## triclinic Zn₄Ta₂O₉ in #2
r²SCAN shifted to the HSE06 gap results
energy at which direct absorption first reaches 1 per micrometre: 5.04 eV
theoretical absorption onset energy minus bandgap: 0.31 eV
energy at which direct absorption first reaches 10 per micrometre: 5.43 eV
direct-transition absorption coefficient α(589 nm): 0.00 per μm
photovoltaic efficiency limit of a 0.5 μm film from direct optical transitions: 0.0 %

## tetragonal CaBeF₄ in #88
r²SCAN shifted to the HSE06 gap results
energy at which direct absorption first reaches 1 per micrometre: 10.52 eV
theoretical absorption onset energy minus bandgap: 0.04 eV
energy at which direct absorption first reaches 10 per micrometre: 11.23 eV
direct-transition absorption coefficient α(589 nm): 0.00 per μm
photovoltaic efficiency limit of a 0.5 μm film from direct optical transitions: 0.0 %

## monoclinic C₁₀H₂₂O₂ in #14
r²SCAN+rVV10 shifted to the HSE06 gap results
energy at which direct absorption first reaches 1 per micrometre: 7.65 eV
theoretical absorption onset energy minus bandgap: 0.14 eV
energy at which direct absorption first reaches 10 per micrometre: 8.77 eV
direct-transition absorption coefficient α(589 nm): 0.00 per μm
photovoltaic efficiency limit of a 0.5 μm film from direct optical transitions: 0.0 %

## orthorhombic AuPClF₃ in #62
r²SCAN+rVV10 shifted to the HSE06 gap results
energy at which direct absorption first reaches 1 per micrometre: 4.56 eV
theoretical absorption onset energy minus bandgap: 0.36 eV
energy at which direct absorption first reaches 10 per micrometre: 4.65 eV
direct-transition absorption coefficient α(589 nm): 0.00 per μm
photovoltaic efficiency limit of a 0.5 μm film from direct optical transitions: 0.0 %

## orthorhombic BaGa₄O₇ in #31
r²SCAN shifted to the HSE06 gap results
energy at which direct absorption first reaches 1 per micrometre: 4.65 eV
theoretical absorption onset energy minus bandgap: 0.07 eV
energy at which direct absorption first reaches 10 per micrometre: 5.35 eV
direct-transition absorption coefficient α(589 nm): 0.00 per μm
photovoltaic efficiency limit of a 0.5 μm film from direct optical transitions: 0.0 %

## monoclinic Tl₂ReF₇ in #15
r²SCAN shifted to the HSE06 gap results
energy at which direct absorption first reaches 1 per micrometre: 4.13 eV
theoretical absorption onset energy minus bandgap: 0.75 eV
energy at which direct absorption first reaches 10 per micrometre: 5.58 eV
direct-transition absorption coefficient α(589 nm): 0.00 per μm
photovoltaic efficiency limit of a 0.5 μm film from direct optical transitions: 0.0 %

## triclinic C₃₂H₃₄ in #2
r²SCAN+rVV10 shifted to the HSE06 gap results
energy at which direct absorption first reaches 1 per micrometre: 4.83 eV
theoretical absorption onset energy minus bandgap: 0.01 eV
energy at which direct absorption first reaches 10 per micrometre: 4.83 eV
direct-transition absorption coefficient α(589 nm): 0.00 per μm
photovoltaic efficiency limit of a 0.5 μm film from direct optical transitions: 0.0 %

## monoclinic La(SH)S in #11
r²SCAN shifted to the HSE06 gap results
energy at which direct absorption first reaches 1 per micrometre: 3.63 eV
theoretical absorption onset energy minus bandgap: 0.23 eV
energy at which direct absorption first reaches 10 per micrometre: 3.99 eV
direct-transition absorption coefficient α(589 nm): 0.00 per μm
photovoltaic efficiency limit of a 0.5 μm film from direct optical transitions: 0.9 %

## RbLiWO4 in Cc
r²SCAN shifted to the HSE06 gap results
energy at which direct absorption first reaches 1 per micrometre: 6.79 eV
theoretical absorption onset energy minus bandgap: 0.33 eV
energy at which direct absorption first reaches 10 per micrometre: 6.85 eV
direct-transition absorption coefficient α(589 nm): 0.00 per μm
photovoltaic efficiency limit of a 0.5 μm film from direct optical transitions: 0.0 %

## TlGaMo2O8 in P-3m1
r²SCAN shifted to the HSE06 gap results
energy at which direct absorption first reaches 1 per micrometre: 5.35 eV
theoretical absorption onset energy minus bandgap: 0.08 eV
energy at which direct absorption first reaches 10 per micrometre: 5.43 eV
direct-transition absorption coefficient α(589 nm): 0.00 per μm
photovoltaic efficiency limit of a 0.5 μm film from direct optical transitions: 0.0 %

## tetragonal Ba₄PbF₁₀ in #139
r²SCAN shifted to the HSE06 gap results
energy at which direct absorption first reaches 1 per micrometre: 6.90 eV
theoretical absorption onset energy minus bandgap: 1.20 eV
energy at which direct absorption first reaches 10 per micrometre: 6.93 eV
direct-transition absorption coefficient α(589 nm): 0.00 per μm
photovoltaic efficiency limit of a 0.5 μm film from direct optical transitions: 0.0 %

## monoclinic KSb₂O₄(PO₄) in #15
r²SCAN shifted to the HSE06 gap results
energy at which direct absorption first reaches 1 per micrometre: 4.93 eV
theoretical absorption onset energy minus bandgap: 0.52 eV
energy at which direct absorption first reaches 10 per micrometre: 5.75 eV
direct-transition absorption coefficient α(589 nm): 0.00 per μm
photovoltaic efficiency limit of a 0.5 μm film from direct optical transitions: 0.0 %